Simulation summary

r²SCAN predicts that ScCuAl4Ge2 (scandium copper aluminum germanide) (No. 166) has a density of states N(E) averaged over approximately E_F ± 0.2 eV of 0.178 states/eV per atom.
r²SCAN gives intermetallic La4Ag3Au (No. 123) (at 2 gigapascals) a density of states N(E) averaged over approximately E_F ± 0.2 eV of 0.893 states/eV per atom.